Q: What does r2SCAN give for ZnSiO3 (#148)?
A: The bulk modulus B0 is 35 GPa.
In experiments on ZnSiO3 (clinopyroxene P21/c), the bulk modulus is 68 GPa (high-pressure phase).